| formula | system | method | remark | segregation energy from the ninth to the top atomic layer, negative if favourable [eV] | segregation energy from the ninth to the second atomic layer, negative if favourable [eV] | layer-9-to-layer-3 segregation energy, inter-row position, negative values favour segregation [eV] | energy change on moving the atom from the ninth to the third layer, beneath a dimer row [eV] | segregation energy from layer 9 to layer 4 (between dimer rows), negative if favorable [eV] | segregation energy from the ninth to the fourth atomic layer (under a dimer row), negative if favourable [eV] |
|---|---|---|---|---|---|---|---|---|---|
| Ge(001) surface with a 2×1 surface unit cell and Cl termination | neutral Si atom on Ge's site, cell cross-section 1.28 nm² parallel to the surface | RPBE//r²SCAN+rVV10 | r2SCAN+rVV10 missed its lab check | -0.31 | 0.02 | 0.03 | -0.03 | 0.04 | -0.04 |